r2SCAN run on SrAg2Zn3 in P6/mmm, hexagonal finished: number of electrons in occupied 4d states per Ag atom = 9.9, normalized first moment of the occupied Ag 4d projected density of states about E_F = -5.29 eV, number of electrons in occupied 3d states per Zn atom = 10, normalized first moment of the occupied Zn 3d projected density of states about E_F = -7.53 eV
r2SCAN run on Er2Ni2Sn in P4/mbm, tetragonal finished: Ni-site V_zz = 8.02 ×10²¹ V/m², Ni-site field-gradient asymmetry parameter = 0.31, Ni quadrupolar coupling constant C_Q (absolute value) = 31.4 MHz, frequency of the uppermost Ni NQR line = 16.0 MHz, Sn-site V_zz = 10.4 ×10²¹ V/m², Sn-site field-gradient asymmetry parameter = 0.00
r2SCAN run on Ca12MgCu5 in Immm, orthorhombic finished: Mg-site V_zz = -0.44 ×10²¹ V/m², Mg-site field-gradient asymmetry parameter = 0.97, Mg quadrupolar coupling constant C_Q (absolute value) = 2.12 MHz, frequency of the uppermost Mg NQR line = 0.563 MHz
r2SCAN+rVV10 run on Ba7Fe6S14 in C2/c, monoclinic finished: C11 = 59.5 GPa, C12 = 31.0 GPa, C13 = 31.0 GPa, C22 = 74.5 GPa, C23 = 31.5 GPa, C33 = 81.8 GPa